First-principles data

According to r2SCAN with spin–orbit coupling, Mg2NpO8Pa in Cmmm has a spin splitting of the valence band of 0.00 meV, a linear spin-splitting coefficient for holes of 0.00 eV Å, a spin-orbit-induced spin splitting in the conduction band of 0.00 meV and a k-linear conduction-band spin-splitting coefficient of 0.00 eV Å.
According to r2SCAN, Ba2NbO6Sr in P21/c has a plasma frequency of 0.55 eV, a Fermi velocity vF (rms) of 0.77 ×10⁵ m/s, a λ × ρ0 of 134 ×10⁻¹⁶ Ω m², a lowest Drude plasma frequency of 0.49 eV, a plasma frequency along the direction where it is highest of 0.62 eV and a ρλ along the most favorable axis of 108 ×10⁻¹⁶ Ω m².
According to r2SCAN+U, MgFeVO4 in P41 has a formation energy relative to the convex hull of 15 meV/atom and a D_calc of 4.31 g/cm³.
According to r2SCAN, thulium pentaphosphide in P21/m has a B0 of 73 GPa.